* RbK₂TbV₂O₈ (P3̄m1): r²SCAN+rVV10 (remark: 4f moments left out) magnetic moment 0.00 μB per atom
* RbMnO₂ (I4̄2d): r²SCAN+U magnetic moment 1.00 μB per atom